Relaxed structures from a DFT study of As on Ga's site at the P core of the 90° Shockley partial in GaP (F-43m)

They can include metastable forms and reference structures, such as a clean host or a free molecule. Learned potentials proposed many of the starting structures, and made any amorphous part.

The defect in the dipole's cell (AsGa287P288, charge -2), relaxed in r2SCAN:
576
Lattice="18.8726 -18.9398 0.0166 21.1277 18.9398 -0.0294 0 0 15.4207" pbc="T T T"
P 19.651 -16.178 0.014
Ga 21.854 -15.383 0.015
P 21.754 -13.022 0.009
Ga 17.323 -12.21 0.01
P 10.563 -9.864 0.016
P 17.281 -9.846 0.007
Ga 19.51 -9.066 0.007
P 19.535 -6.704 0.006
P 26.12 -6.75 0.001
Ga 28.328 -5.991 0.017
Ga 8.261 -5.885 0.016
Ga 21.763 -5.917 0.004
P 28.335 -3.669 0.016
P 21.874 -3.556 0
P 34.772 -3.562 0.039
P 8.172 -3.522 0.015
Ga 3.654 -2.762 0.017
Ga 24.108 -2.765 0
Ga 17.486 -2.749 0.001
P 17.826 -0.4 0.001
Ga 26.91 0.269 0.006
Ga 1.066 0.397 0.023
P 20.348 2.76 -0.002
P 13.82 2.894 -0.006
Ga 29.5 3.354 0.012
Ga 22.603 3.544 0
Ga 16.01 3.622 0.002
P 29.473 5.787 0.02
P 22.697 5.91 -0.001
P 16.076 5.967 0.008
Ga 18.282 6.735 0
Ga 24.946 6.674 0.005
Ga 31.694 6.677 -0.008
P 24.964 9.048 -0.002
P 11.666 9.068 -0.007
P 18.292 9.09 0.006
Ga 27.202 9.838 0.008
Ga 13.862 9.869 0.033
Ga 20.505 9.872 -0.003
P 20.458 12.233 -0.004
P 27.166 12.214 -0.006
Ga 16.008 13.017 0.016
Ga 22.676 13.015 -0.01
P 22.564 15.376 -0.015
Ga 18.087 16.178 -0.006
Ga 30.476 -2.75 0.135
P 3.31 -0.405 0.073
P 30.203 -0.409 0.121
Ga 7.597 0.389 0.051
P 13.814 12.224 0.079
Ga 13.386 0.596 0.234
Ga 11.165 0.59 1.296
P 11.764 -3.43 1.789
P 33.458 -0.355 1.842
P 10.56 2.836 1.827
P 16.335 -16.156 1.94
Ga 18.551 -15.37 1.943
P 18.437 -13.01 1.938
P 25.051 -12.981 1.915
Ga 13.953 -12.22 1.94
Ga 20.652 -12.228 1.936
P 20.607 -9.87 1.933
P 27.224 -9.851 1.916
P 13.924 -9.842 1.932
Ga 16.164 -9.053 1.938
Ga 22.819 -9.081 1.933
Ga 29.443 -9.104 1.933
Ga 9.441 -9.042 1.948
P 29.417 -6.771 1.94
P 16.191 -6.684 1.941
P 22.83 -6.732 1.933
P 9.447 -6.641 1.937
Ga 25.044 -5.961 1.931
Ga 18.437 -5.907 1.936
Ga 11.703 -5.817 1.874
P 25.106 -3.622 1.928
P 18.556 -3.544 1.94
Ga 27.294 -2.809 1.935
Ga 14.115 -2.694 1.904
Ga 20.805 -2.75 1.926
P 21.129 -0.398 1.911
Ga 23.406 0.377 1.864
Ga 37.768 0.422 1.908
P 23.728 2.735 1.91
P 4.083 2.761 1.925
P 17.048 2.769 1.927
Ga 26.04 3.463 1.917
Ga 32.969 3.511 1.925
Ga 6.252 3.612 1.891
Ga 19.267 3.559 1.927
Ga 12.722 3.681 1.899
P 19.366 5.923 1.926
P 26.08 5.853 1.919
P 32.849 5.888 1.916
P 12.768 6.008 1.925
Ga 28.346 6.609 1.948
Ga 14.979 6.743 1.932
Ga 21.591 6.71 1.924
Ga 8.378 6.751 1.875
P 28.349 9.021 1.928
P 14.976 9.089 1.945
P 21.616 9.076 1.924
Ga 17.179 9.874 1.93
Ga 23.846 9.859 1.922
P 17.131 12.229 1.931
P 23.811 12.229 1.919
Ga 19.333 13.017 1.921
Ga 26.041 13.032 1.922
P 19.219 15.377 1.912
Ga 21.417 16.17 1.908
P 21.119 18.533 1.91
Ga 31.574 -5.883 2.02
P 4.824 -3.54 1.95
Ga 7.055 -2.689 1.981
Ga 33.646 -2.746 1.96
P 27.835 -0.565 1.954
P 14.632 -0.379 1.976
Ga 4.458 0.404 1.984
Ga 16.828 0.403 1.951
P 30.752 2.584 1.954
P 31.463 -3.508 2.128
P 6.742 -0.332 2.102
As 31.127 0.189 2.127
P 11.316 -0.349 3.521
Ga 26.622 0.261 3.734
Ga 26.115 -9.111 3.85
P 12.806 -6.634 3.834
Ga 24.085 -2.782 3.848
Ga 10.75 -2.643 3.769
P 24.366 -0.435 3.829
P 36.71 -0.391 3.835
Ga 1.081 0.401 3.85
Ga 34.471 0.43 3.808
P 13.749 2.771 3.813
P 20.358 2.761 3.848
P 7.292 2.888 3.84
Ga 22.613 3.541 3.834
Ga 15.957 3.557 3.848
Ga 36.341 3.579 3.847
Ga 9.487 3.662 3.772
P 22.707 5.913 3.843
P 9.475 6.001 3.796
Ga 24.957 6.686 3.836
Ga 31.685 6.655 3.848
Ga 11.678 6.761 3.849
P 24.984 9.068 3.842
Ga 20.494 9.858 3.849
Ga 27.228 9.872 3.844
P 20.45 12.22 3.846
P 27.221 12.269 3.841
Ga 22.666 13.006 3.843
P 22.548 15.367 3.836
Ga 18.109 16.183 3.839
P 19.66 -16.176 3.871
Ga 21.864 -15.381 3.872
P 15.096 -13 3.868
P 21.753 -13.024 3.864
Ga 17.322 -12.216 3.867
Ga 23.956 -12.232 3.857
P 10.56 -9.88 3.869
P 17.282 -9.854 3.863
P 23.907 -9.883 3.858
Ga 19.509 -9.073 3.861
Ga 12.791 -9.029 3.854
P 26.103 -6.779 3.859
P 19.533 -6.713 3.861
Ga 28.319 -6.061 3.873
Ga 15.071 -5.87 3.867
Ga 21.757 -5.922 3.858
Ga 8.333 -5.781 3.87
P 28.268 -3.759 3.86
P 21.859 -3.566 3.857
P 34.803 -3.563 3.855
P 15.166 -3.5 3.875
P 8.354 -3.366 3.875
Ga 3.631 -2.771 3.866
Ga 17.457 -2.735 3.865
P 3.308 -0.41 3.866
P 17.813 -0.386 3.914
Ga 13.526 0.392 3.886
Ga 20.07 0.402 3.864
P 27.126 2.619 3.854
P 34.117 2.777 3.868
Ga 29.492 3.252 3.923
P 29.473 5.727 3.865
P 16.047 5.922 3.855
Ga 18.261 6.707 3.851
P 11.665 9.095 3.855
P 18.28 9.068 3.851
Ga 13.87 9.868 3.865
P 13.833 12.215 3.885
Ga 16.022 13.017 3.854
Ga 30.327 -2.765 4.134
Ga 7.736 0.58 4.101
P 29.693 -0.523 4.759
Ga 9.953 0.579 5.166
P 27.671 -0.649 5.635
P 33.416 -0.441 5.7
P 10.531 2.825 5.681
Ga 25.992 3.504 5.739
Ga 12.732 3.585 5.748
Ga 8.379 6.736 5.74
P 16.334 -16.169 5.806
Ga 18.55 -15.376 5.803
P 18.434 -13.015 5.797
P 25.048 -12.984 5.798
Ga 13.955 -12.21 5.792
Ga 20.65 -12.232 5.794
P 20.604 -9.873 5.791
P 27.222 -9.862 5.777
P 13.926 -9.837 5.78
Ga 16.166 -9.057 5.788
Ga 22.816 -9.085 5.784
Ga 29.435 -9.108 5.802
Ga 9.439 -9.044 5.792
P 29.424 -6.778 5.809
P 16.196 -6.692 5.783
P 22.824 -6.736 5.788
P 9.444 -6.645 5.795
Ga 25.039 -5.978 5.786
Ga 31.621 -6.001 5.85
Ga 18.439 -5.912 5.787
Ga 11.698 -5.82 5.779
P 4.8 -3.566 5.784
P 18.557 -3.552 5.784
P 25.077 -3.639 5.793
P 11.751 -3.428 5.778
Ga 27.282 -2.945 5.79
Ga 20.802 -2.755 5.784
Ga 33.709 -2.8 5.786
Ga 7.016 -2.704 5.783
Ga 14.071 -2.673 5.824
P 21.123 -0.404 5.788
Ga 4.301 0.393 5.825
Ga 16.674 0.412 5.835
Ga 23.357 0.4 5.756
Ga 37.798 0.411 5.756
P 4.076 2.762 5.787
P 17.027 2.767 5.781
P 23.701 2.751 5.767
Ga 19.26 3.55 5.772
Ga 32.945 3.545 5.809
Ga 6.253 3.609 5.789
P 12.758 5.941 5.761
P 19.361 5.918 5.777
P 26.064 5.881 5.765
P 32.855 5.913 5.781
Ga 28.33 6.629 5.762
Ga 14.963 6.722 5.779
Ga 21.59 6.7 5.769
P 28.342 9.034 5.767
P 14.968 9.075 5.788
P 21.612 9.067 5.774
Ga 23.843 9.847 5.768
Ga 17.178 9.854 5.776
P 17.137 12.209 5.77
P 23.802 12.214 5.767
Ga 19.337 13.011 5.774
Ga 26.03 13.012 5.762
P 19.227 15.371 5.765
Ga 21.426 16.171 5.768
P 21.166 18.539 5.766
P 31.575 -3.668 5.899
P 6.488 -0.388 5.857
P 14.379 -0.32 5.943
P 30.735 2.666 5.918
Ga 31.224 0.336 6.249
P 9.799 -0.374 7.373
Ga 10.395 -2.668 7.617
Ga 26.754 0.355 7.589
Ga 34.516 0.356 7.596
Ga 9.502 3.628 7.625
P 19.663 -16.178 7.731
Ga 21.863 -15.379 7.729
P 15.08 -13.012 7.723
P 21.76 -13.017 7.722
Ga 17.311 -12.221 7.724
Ga 23.955 -12.191 7.713
P 10.557 -9.862 7.727
P 17.275 -9.855 7.72
P 23.922 -9.843 7.713
Ga 12.797 -9.05 7.709
Ga 19.505 -9.071 7.719
Ga 26.139 -9.073 7.704
P 12.832 -6.672 7.688
P 19.53 -6.708 7.719
P 26.151 -6.724 7.713
Ga 28.372 -5.968 7.733
Ga 8.26 -5.883 7.722
Ga 15.09 -5.897 7.713
Ga 21.758 -5.918 7.716
P 21.862 -3.555 7.718
P 28.428 -3.613 7.73
P 34.818 -3.631 7.701
P 8.171 -3.521 7.723
P 15.212 -3.536 7.708
Ga 3.657 -2.767 7.728
Ga 24.091 -2.763 7.71
Ga 17.48 -2.749 7.714
P 17.819 -0.399 7.715
P 24.464 -0.413 7.651
P 36.742 -0.417 7.679
Ga 1.088 0.397 7.747
Ga 20.052 0.407 7.7
P 27.107 2.706 7.67
P 34.098 2.711 7.718
P 7.343 2.772 7.695
P 20.344 2.764 7.705
P 13.821 2.893 7.702
Ga 16.011 3.624 7.709
Ga 22.597 3.55 7.694
Ga 36.317 3.563 7.708
P 29.437 5.848 7.718
P 22.694 5.915 7.702
P 9.47 5.968 7.661
P 16.074 5.97 7.71
Ga 11.68 6.717 7.688
Ga 18.283 6.734 7.706
Ga 24.943 6.68 7.696
Ga 31.679 6.681 7.703
P 11.67 9.052 7.698
P 18.291 9.089 7.709
P 24.961 9.052 7.7
Ga 13.874 9.83 7.728
Ga 27.2 9.837 7.697
Ga 20.506 9.866 7.704
P 20.459 12.227 7.703
P 27.165 12.214 7.694
Ga 16.036 12.963 7.703
Ga 22.678 13.009 7.7
P 22.567 15.37 7.695
Ga 18.113 16.154 7.696
P 3.325 -0.409 7.79
Ga 7.597 0.387 7.761
Ga 29.422 3.454 7.75
P 13.84 12.172 7.76
Ga 30.651 -2.888 7.899
Ga 13.388 0.595 7.943
P 31.28 -0.612 8.462
Ga 11.166 0.587 9.005
P 33.332 -0.595 9.403
P 11.764 -3.426 9.499
P 10.561 2.833 9.537
P 16.344 -16.17 9.649
P 18.438 -13.012 9.648
P 25.05 -12.986 9.626
Ga 13.915 -12.255 9.648
Ga 20.654 -12.225 9.646
P 13.907 -9.866 9.643
P 20.613 -9.864 9.643
P 27.219 -9.865 9.627
Ga 16.151 -9.068 9.648
Ga 22.827 -9.07 9.642
Ga 29.44 -9.142 9.639
P 29.426 -6.816 9.647
P 22.847 -6.714 9.64
P 9.445 -6.631 9.646
Ga 18.43 -5.912 9.647
Ga 25.065 -5.939 9.636
Ga 11.703 -5.812 9.584
P 25.147 -3.581 9.63
Ga 27.366 -2.832 9.64
Ga 14.114 -2.691 9.616
Ga 20.795 -2.748 9.642
P 27.646 -0.471 9.553
P 21.114 -0.394 9.631
Ga 23.378 0.399 9.587
Ga 37.768 0.407 9.615
P 4.087 2.757 9.637
P 17.048 2.775 9.638
P 23.702 2.753 9.622
Ga 32.836 3.42 9.629
Ga 25.992 3.505 9.622
Ga 6.253 3.608 9.602
Ga 19.269 3.564 9.639
Ga 12.724 3.676 9.609
P 32.798 5.833 9.622
P 19.365 5.928 9.638
P 26.062 5.884 9.628
P 12.77 6.002 9.635
Ga 8.376 6.739 9.585
Ga 14.982 6.734 9.643
Ga 21.593 6.709 9.635
Ga 28.315 6.669 9.648
P 21.615 9.076 9.636
P 28.336 9.06 9.634
Ga 17.184 9.859 9.643
Ga 23.847 9.855 9.633
P 17.137 12.212 9.645
P 23.81 12.225 9.632
Ga 19.338 13.005 9.634
Ga 26.042 13.025 9.631
P 19.225 15.363 9.626
Ga 21.421 16.163 9.621
P 21.122 18.526 9.622
Ga 18.556 -15.371 9.654
Ga 9.438 -9.028 9.655
P 16.184 -6.694 9.652
Ga 31.621 -6.057 9.738
P 4.824 -3.545 9.662
P 18.548 -3.546 9.653
Ga 33.742 -2.919 9.653
Ga 7.055 -2.692 9.692
P 14.632 -0.376 9.689
Ga 4.465 0.401 9.7
Ga 16.828 0.408 9.666
P 30.486 2.644 9.722
P 14.98 9.076 9.657
P 31.58 -3.73 9.846
P 6.747 -0.335 9.815
Ga 29.807 0.35 9.995
P 11.316 -0.348 11.232
Ga 34.339 0.383 11.45
P 12.807 -6.629 11.543
Ga 10.75 -2.641 11.48
P 24.383 -0.414 11.539
P 36.63 -0.408 11.489
Ga 26.611 0.35 11.477
P 34.075 2.739 11.53
P 13.75 2.773 11.526
Ga 36.314 3.555 11.531
Ga 9.488 3.656 11.483
P 9.474 5.993 11.507
Ga 18.111 16.172 11.549
P 19.666 -16.179 11.578
Ga 21.868 -15.381 11.581
P 15.079 -13.019 11.569
P 21.754 -13.024 11.573
Ga 17.311 -12.227 11.572
Ga 23.956 -12.231 11.567
P 10.559 -9.862 11.576
P 17.278 -9.861 11.57
P 23.908 -9.881 11.567
Ga 19.508 -9.074 11.569
Ga 26.116 -9.114 11.558
Ga 12.791 -9.022 11.561
P 26.105 -6.778 11.564
P 19.537 -6.712 11.568
Ga 28.326 -6.091 11.569
Ga 15.072 -5.868 11.577
Ga 21.763 -5.916 11.565
Ga 8.333 -5.778 11.582
P 28.312 -3.779 11.552
P 21.873 -3.556 11.56
P 34.822 -3.608 11.607
P 15.165 -3.498 11.586
P 8.354 -3.364 11.587
Ga 3.63 -2.776 11.579
Ga 24.102 -2.77 11.556
Ga 17.455 -2.732 11.578
P 3.307 -0.414 11.578
P 17.814 -0.383 11.63
Ga 1.078 0.397 11.561
Ga 13.526 0.394 11.598
Ga 20.07 0.406 11.588
P 27.089 2.696 11.571
P 20.357 2.765 11.566
P 7.292 2.884 11.551
Ga 22.611 3.547 11.563
Ga 29.411 3.476 11.633
Ga 15.958 3.56 11.562
P 16.047 5.924 11.573
P 22.706 5.917 11.562
P 29.432 5.863 11.596
Ga 11.678 6.748 11.56
Ga 18.261 6.709 11.568
Ga 24.956 6.689 11.565
Ga 31.683 6.681 11.552
P 11.666 9.078 11.567
P 18.277 9.071 11.574
P 24.982 9.07 11.561
Ga 13.88 9.824 11.597
Ga 20.494 9.857 11.566
Ga 27.224 9.88 11.566
P 13.852 12.158 11.64
P 20.447 12.219 11.565
P 27.22 12.274 11.557
Ga 16.033 12.979 11.583
Ga 22.665 13.002 11.558
P 22.546 15.364 11.553
Ga 30.435 -2.924 11.754
Ga 7.737 0.577 11.815
P 29.862 -0.624 12.177
Ga 9.954 0.579 12.879
P 27.826 -0.613 13.233
P 33.445 -0.441 13.416
Ga 37.738 0.405 13.436
P 10.532 2.825 13.394
Ga 8.378 6.733 13.448
P 16.326 -16.169 13.49
Ga 18.546 -15.379 13.5
P 18.432 -13.016 13.501
P 25.046 -12.986 13.507
Ga 13.961 -12.203 13.496
Ga 20.649 -12.231 13.501
P 20.606 -9.87 13.499
P 27.219 -9.866 13.486
P 13.93 -9.831 13.485
Ga 16.17 -9.053 13.496
Ga 22.819 -9.078 13.492
Ga 29.434 -9.113 13.509
Ga 9.441 -9.039 13.508
P 29.414 -6.784 13.519
P 16.2 -6.689 13.49
P 22.833 -6.725 13.494
P 9.445 -6.641 13.507
Ga 25.05 -5.96 13.492
Ga 18.444 -5.909 13.495
Ga 11.7 -5.817 13.49
P 4.8 -3.566 13.499
P 25.111 -3.61 13.486
P 18.566 -3.549 13.49
P 11.751 -3.426 13.489
Ga 27.33 -2.921 13.467
Ga 20.813 -2.753 13.492
Ga 33.685 -2.805 13.512
Ga 7.016 -2.705 13.496
Ga 14.072 -2.671 13.536
P 21.148 -0.402 13.5
Ga 4.299 0.392 13.535
Ga 16.673 0.413 13.548
Ga 23.393 0.394 13.5
P 23.706 2.75 13.496
P 30.729 2.709 13.504
P 4.075 2.761 13.497
P 17.027 2.768 13.496
Ga 25.995 3.497 13.507
Ga 6.253 3.607 13.499
Ga 12.732 3.586 13.462
Ga 19.26 3.551 13.49
Ga 32.941 3.568 13.475
P 12.758 5.942 13.477
P 19.361 5.919 13.493
P 26.066 5.878 13.5
P 32.86 5.931 13.474
Ga 14.964 6.72 13.504
Ga 21.59 6.701 13.49
Ga 28.322 6.657 13.529
P 14.969 9.072 13.529
P 21.613 9.067 13.49
P 28.339 9.052 13.501
Ga 23.843 9.847 13.488
Ga 17.175 9.861 13.504
P 17.13 12.219 13.516
P 23.802 12.214 13.483
Ga 19.331 13.018 13.493
Ga 26.03 13.012 13.48
P 19.215 15.381 13.488
Ga 21.417 16.174 13.481
P 21.128 18.54 13.459
Ga 31.606 -5.995 13.571
P 6.486 -0.388 13.569
P 31.546 -3.658 13.651
P 14.378 -0.319 13.655
Ga 31.283 0.397 13.702
P 9.799 -0.374 15.085
Ga 10.396 -2.669 15.329
Ga 34.502 0.433 15.322
Ga 9.503 3.633 15.337
P 15.096 -12.992 15.427
Ga 23.948 -12.199 15.422
P 23.911 -9.855 15.422
Ga 26.124 -9.088 15.412
Ga 12.802 -9.048 15.418
P 12.835 -6.67 15.397
Ga 15.094 -5.895 15.421
P 15.216 -3.535 15.417
P 24.543 -0.431 15.361
P 36.721 -0.393 15.391
Ga 20.061 0.403 15.409
P 27.171 2.65 15.397
P 7.344 2.774 15.406
P 34.121 2.778 15.388
Ga 36.342 3.585 15.396
P 9.47 5.974 15.372
Ga 11.679 6.73 15.401
